Na2ZrSiO5 in P2_1/c; r²SCAN; nearest neighbours (Si–O): 1.62 Å; nearest neighbours (Zr–O): 2.00 Å; nearest neighbours (Na–O): 2.33 Å
Cs3As2Cl9 in P-3m1; r²SCAN+rVV10; volume: 29.5 Å³ per atom
CaCu3(P2O7)2 in P2_1/c; r²SCAN+U; mean Bader charge (Ca): 1.71 e; mean Bader charge (Cu): 1.36 e; mean Bader charge (P): 3.88 e; mean Bader charge (O): -1.52 e
fluorite-type ScH2; r²SCAN; colour CIELAB (L*): 66; colour CIELAB (a*): -2; colour CIELAB (b*): -2; colour CIELAB (C*): 2